Ag substituting for Al at the Σ5 (310)[001] symmetric tilt grain boundary in θ-CuAl2, areal solute density 1.1 atoms/nm² by r2SCAN + Landauer transport (remark: this method missed its lab check on pure metals' clean boundaries; may include another fault beside the boundary; may not be converged) -> change in specific resistance relative to the clean grain boundary 0.064 fΩ m², RA 0.567 fΩ m², R̄ 34.4 %, areal Landauer conductance 0.6072 ×10¹⁵ S/m²
HfZrO4 (Pc), Si on Hf's site next to a vacancy of O, polar orthorhombic phase, Hf and Zr in alternate (001) planes, charge +1, spin 1/2, on the O site with 2 Hf and 2 Zr at a mean 2.19 Å, about C1 symmetry, nucleus: Zr with 6 O at 2.04 to 2.26 Å, 3.49 Å from the atom with the most spin by DD-PBE0 on HSE06 geometries (remark: hardly checked against measurements for such a metal; this charge is never the stable one; the orbital term is left out, and may be large; the isotropic part lacks core polarization) -> ⁹¹Zr anisotropic hyperfine coupling constant b (A∥ = a + 2b) -13.2 MHz
polar orthorhombic (Pca21) Hf$_{0.5}$Zr$_{0.5}$O$_{2}$ with La on 3.12% of the cation sites and F on 1.56% of the anion sites, unstressed, a single quasi-random Zr$_{16}$Hf$_{15}$LaO$_{63}$F supercell, uniform P reversal in which polar and spacer layers trade places by DFT-r2SCAN (remark: not checked against measurements) -> energy offset of the reversed-polarization state from the starting state, without dopant migration 14.1 meV per formula unit, spontaneous polarisation along c, taken as half the switched charge 49.7 μC cm⁻²
alpha-quartz germanium dioxide (P3$_{1}$21), phosphorus-for-germanium substitution neighboring an yttrium-for-germanium substitution, charge 0, C1 symmetry, local vibrational mode: the 6th highest of 9, in a phonon gap by DFT-r2SCAN (remark: its lab check passed, but had no case like this) -> harmonic vibrational frequency 660 cm⁻¹, harmonic LVM frequency with one ¹⁶O located 1.56 Å from the defect P replaced by ¹⁸O 648 cm⁻¹
hydroxylated hexagonal La2O3(0001), with 10.0 OH per nm², C atom (bonded to 3 H and C; one of 2 alike) of intact adsorbed iPrOH, coverage 0.83 per nm² by HSE06 ΔSCF on r2SCAN+rVV10 geometries (remark: its lab check passed, but had no case like this; one of several forms of this termination; the surface is metastable, as it has a lower form; a little less sure, as it converged slowly) -> C 1s core ionization energy (relative to the vacuum level of the surface with no adsorbate, calibrated using one experimental peak) 289.21 eV
diamond-structure Si (Fd-3m) in which Be replaces 1.56% of the atoms (N_Be = 7.7×10²⁰ cm⁻³), neutral dopants in a periodic supercell, undoped r2SCAN lattice parameters, without SOC by HSE06 on r2SCAN geometries (remark: not checked against measurements) -> free-hole-to-acceptor ratio p/N$_{A}$ 2, calculated bandgap of the undoped material 1.142 eV
amorphous gallium zinc oxide with an atomic Ga:Zn ratio of 1:1, O atom (bonded to 3 Ga and 1 Zn; 3.30 Å from the defect) at interstitial H (charge -1; as a hydroxyl; nearest metals Ga at 2.4 Å, Zn at 2.5 Å, Zn at 2.5 Å, Ga at 2.8 Å and Ga at 3.0 Å) by LAK on r2SCAN geometries (remark: such values missed their lab check; a learned potential made the glass; metals trap two of the electrons; the sign means little, as η is near 1) -> ¹⁷O QCC (C_Q) -2.23 MHz
Br-covered Rh(111) at a coverage of 5.4 Br atoms/nm², starting from the clean surface, 0.75 nm² slab cell by rev-vdW-DF2//r2SCAN+rVV10 (remark: r2SCAN+rVV10 missed its lab check on level shifts; r2SCAN+rVV10's magnetism here may be an artefact) -> WF 4.84 eV, work function change relative to the unmodified surface -0.60 eV
cubic strontium titanate (Pm$\bar{3}$m), palladium in an interstitial position by DFT-r2SCAN -> Q$_{Bader}$(Pd), q = +2 0.76 e, Q$_{Bader}$(Pd), q = 0 0.11 e
reconstructed m-HfO$_{2}$(001) (initially bare) with 2.8 per nm² of O→2 F substitutions, recoil ejection of HfF2 from the surface, outward normal recoil on the HfF$_{2}$ moiety as a whole, bridging ligands shared with neighbours included, surface coordination 4 Hf-O/2 F-Hf, Hf 1.21 Å down from the highest atom, 1.06 nm² surface cell, 0 K by r2SCAN molecular dynamics (remark: not checked against measurements; may be off, as the trajectory didn't conserve energy well; the threshold for a recoil of one of its atoms alone could be quite different) -> E$_{th}$ for ejection of Hf as HfF$_{2}$O 21.1 eV
cation-deficient wurtzite Al$_{0.75}$Sc$_{0.25}$N with 2.08% of cation sites vacant to compensate Hf on 6.25% of cation sites, (0001)-oriented film at +1% epitaxial strain, biaxial, one Al$_{32}$Sc$_{12}$Hf$_{3}$N$_{48}$ special quasirandom structure, uniform switching through the hexagonal layered (h-BN-type) phase by DFT-PBEsol (remark: not checked against measurements) -> polarization switching barrier 108.1 meV per formula unit, energy offset of the reversed-polarization state from the starting state, without dopant migration 8.0 meV per formula unit, spontaneous polarisation along c, taken as half the switched charge 91.3 μC cm⁻²
zinc blende aluminum arsenide, aluminum antisite on the arsenic site, spin magnetic moments of 1 and 0 μB in charge states -1 and -2, respectively by HISS (remark: this method missed its lab check) -> (-1/-2) CTL above the VBM 1.85 eV, (-1/-2) CTL below the CBM 0.53 eV
the reaction CH3C(CH)OH* → CH3C(CH)O* + H* on Al/Ru-terminated RuAl(110) by optB88-vdW//rev-vdW-DF2 (remark: not checked against measurements) -> energy of reaction with all species adsorbed separately -0.87 eV
SiHF$_{2}$-SiH$_{3}$ + HF$_{2}$⁻ + NH$_{4}$⁺ (aqueous Si–Si cleavage, Si cluster model), with 3 extra water molecules treated explicitly, 1 mol L⁻¹ preassembled etchant, via an associative pathway by PBE0-D3(BJ)/SMD//B3LYP-D4 (remark: this method missed its lab check; the change with temperature is unreliable) -> base-10 logarithm of the per-bond Eyring rate in s⁻¹ at 80 °C and a pre-associated etchant concentration of 1 mol L⁻¹ 1.3
S_O defect near the amorphous HfO$_{2}$/1L WS$_{2}$ interface, z = 1.3 Å into a-HfO$_{2}$ (z = 0 at interface 1), bonding neighbors: 3 Hf by r2SCAN+rVV10 (remark: one site in one model; includes a wider rearrangement of the stack; the same calculation in HSE06 missed its lab check) -> effective electron correlation energy, U_eff, of the defect in charge state +1 -0.67 eV
unmodified TiN (100) surface, ordered monolayer of the alcohol C10H5F17O (R-OH → RO* + ½ H2, R = 1H,1H,2H,2H-perfluorodecyl), 1-molecule cell, 2.8 molecules/nm² by optB88-vdW on rev-vdW-DF2 geometries (remark: this kind of calculation missed its lab check; such changes were mostly too negative; noisy by about 0.05 eV) -> work-function modification Δϕ due to the coating 0.84 eV
amorphous gallium zinc oxide with an atomic Ga:Zn ratio of 5:1, O atom (neighbours Ga at 1.82 Å (which has 4 O), Ga at 1.85 Å (4 O), Ga at 1.95 Å (5 O)), quenched, defect-free, sample ID 1, 1 eV broadening applied, energy calibrant: measured ZnO peak by r2SCAN with half a core hole (remark: such values missed their lab check; a learned potential made the glass) -> rising-edge energy at 0.25 Mb in the O K-edge absorption spectrum 533.40 eV, centroid energy of the O K-edge absorption spectrum between 528 and 548 eV 539.60 eV, location of the 1st of 3 maxima in the O K-edge absorption cross-section 535.5 eV, O K-edge photoabsorption peak location (no. 2 of 3) 538.6 eV, O K-edge XANES peak position (peak 3 of 3) 541.1 eV
amorphous oxide with a metal composition of In:Ga:Zn = 2:1:2, Zn atom (neighbours O at 1.92, 1.96 and 1.97 Å; H at 1.87 Å; nearest metal In at 2.96 Å; 1.87 Å from the defect) at an O vacancy holding one H (charge +1; as H on metal; the missing O was bonded to 2 In and 1 Zn; nearest metals In at 2.0 Å, Zn at 2.1 Å, In at 2.1 Å, Zn at 2.9 Å and Ga at 3.6 Å) by HSE06 on r2SCAN geometries (remark: such values missed their lab check; a learned potential made the glass) -> nuclear quadrupole coupling constant C_Q of ⁶⁷Zn 27.2 MHz, EFG tensor asymmetry 0.21
In substituting for P near the pseudomorphic In$_{0.5}$Ga$_{0.5}$As/InP(001) interface, 8.1 Å from the interface 1 plane, in InP, coordinated to 4 In by DFT-r2SCAN (remark: one site in one model; the same calculation in HSE06 missed its lab check) -> effective electron correlation energy, U_eff, of the defect in charge state 0 0.31 eV, effective electron correlation energy, U_eff, of the defect in charge state -1 0.42 eV
reaction Co(iPr-dad)2* → Co(iPr-dad)* + iPr-dad* on Co/Si-terminated CoSi2(110), iPr-dad: 1,4-diisopropyl-1,4-diazabutadiene by harmonic transition-state theory on r2SCAN+rVV10//rev-vdW-DF2 (remark: the same calculation in rev-vdW-DF2 missed its lab check on barriers) -> log10 k$_{fwd}$ (s⁻¹) at 200 °C 11.4, log10 k$_{fwd}$ (s⁻¹) at 300 °C 11.4, log10 k$_{fwd}$ (s⁻¹) at 400 °C 11.4, log₁₀(k_−1/s⁻¹), reverse step, per site with θ = 1 for each reacting adsorbate, T = 300 °C -24.3, log10 γ at 300 °C, γ = reaction probability per gas-surface collision 0.0
orthorhombic yttrium fluoride (Pnma), calcium-for-yttrium substitution by DFT-HSE06 (remark: a lower state may be missing; not checked against measurements) -> full width at half maximum of the emission band at 300 K for electron capture at charge 0 1.09 eV
O diffusion along the coincidence interface of Mo(110) with N-terminated WC-type TaN(0001), matched at 15:14 surface cells, rotated by 0.4°, TaN strained by 1.4% and -0.7% by RPBE (remark: the same calculation in r2SCAN missed its lab check; an idealized interface; metastable, as the host can rebuild around the defect) -> oxygen interstitial migration energy in the [$\bar{1}$11] direction 2.00 eV, oxygen interstitial migration energy in the [1$\bar{1}$2] direction 1.66 eV
hydroxylated α-cristobalite SiO$_{2}$(101) with 4.9 single silanols per nm², reaction O-H* + Co(acac)3 → O-Co(acac)2* + Hacac (first ligand exchange), in-plane supercell area 1.63 nm² by HSE06-D3(BJ)//r2SCAN+rVV10 (remark: r2SCAN+rVV10 missed its lab check on barriers; the saddle may be that of another motion) -> effective energy barrier including the desorption step (largest climb from any state to any later state) 1.58 eV
F_i defect in amorphous In-Ga oxide, cation ratio In:Ga = 1:2 by DFT-r2SCAN (remark: a learned potential made the glass; not checked against measurements; a lower hop is often missed; one hop doesn't show how mobile it is) -> standard deviation over sites of the lowest single-hop barrier for F migration, charge -1 0.41 eV